Computed values

Task: estimate the r²SCAN result for Ba3Ni3As4 (space group Imm2).
Answer: energy of formation -0.8 eV/atom

Q: What does r2SCAN+U give for Zn₂Co₃O₈ (zinc cobalt oxide) (space group P6₃mc, #186)?
A: The density is 5.69 g/cm³ and the energy above competing phases is 112 meV/atom.

Q: What does r²SCAN give for Li2BeO2 (space group Ibam)?
A: The net moment is 0.0 μB/atom.

Task: estimate the r²SCAN result for LiCo2Rh (space group Pm) (remark: the magnetic order is undecided).
Answer: largest atomic moment 2.03 μB, magnetisation 0.98 T, size of the spin polarisation at Fermi level 50 % and lead of parallel spins over the best other order 0.0 meV per magnetic atom

Q: What does r2SCAN+U give for LiMnVF₇ (lithium manganese vanadium fluoride) (space group Cc, #9)?
A: The calculated band gap is 1.1 eV.

Q: What does r2SCAN+rVV10 give for IrI₂Br₂ (space group P1̄, #2)?
A: The volume is 32 Å³/atom.

Task: estimate the r²SCAN result for Mn₂AuS₃ (manganese gold sulfide) (space group Ibam, #72).
Answer: energy of formation -0.7 eV/atom

Q: What does r²SCAN give for Ti₄Ru₃Cu₃ intermetallic (space group Pnma, #62)?
A: The volume is 14 Å³/atom.

Task: estimate the r²SCAN result for VCr₄Sb₅ (vanadium chromium antimonide) (space group P6₃/mmc, #194).
Answer: density 6.89 g/cm³, energy above competing phases -5 meV/atom, cohesive energy 3.31 eV/atom and states at Fermi level 0.28 per eV per atom

Task: estimate the r²SCAN result for CaSc₂Ni intermetallic (space group Pmc2₁, #26).
Answer: net moment 0.0 μB/atom

Task: estimate the r2SCAN+rVV10 result for La₄CuP₄O (space group P2/m, #10).
Answer: net moment 0.0 μB/atom

Q: What does r2SCAN+U give for Mg₂Pd₃Ti₂O₁₂ (magnesium palladium titanium oxide) (space group P1̄, #2)?
A: The volume is 11 Å³/atom.